compound & symmetry & system & method & remark & energy relative to the P-3c1 ordering with 50% unlike pairs [meV atom⁻¹] \\
\hline
Mg4As2O9 & P-3c1 & P-3c1 order with 67% unlike pairs & r²SCAN & doubtful: it includes the strain energy of another functional's geometry & 77.61 \\